We ran the study of doping limits (r²SCAN, against HSE06's band edges) on Cd₅Se₄S [P3m1, No. 156] and found that its n-type doping limit below the conduction-band bottom is -0.87 eV, its p-type doping limit above the valence-band top is -0.25 eV and its lower doping limit is -0.87 eV. When Zr₄InGe₇ (zirconium indium germanide) [I4̄m2, No. 119] is calculated with r2SCAN meta-GGA, the bulk modulus is 115 GPa. We ran HSE06 hybrid DFT on InNbO3 [R-3] and found that its computed least direct gap is 2.75 eV, its computed band gap with spin-orbit coupling is 2.23 eV, its density is 4.46 g/cm³ and its energy above competing phases is 53 meV/atom. When a (101̄2)-oriented surface of Ta₅N₆ (tantalum nitride) [P6₃/mcm, No. 193] is calculated with r2SCAN meta-GGA (remark: on (10−12), O next to Ta, H to N), the energy of H2O's fragments side by side in r2SCAN is -1.71 eV.